Calculated properties

We ran r2SCAN+rVV10 on a Zn<sub>2</sub>BeTe<sub>3</sub>(100) slab (#44) (8.4 Å slab) and found that its ionization potential is 5.52 eV.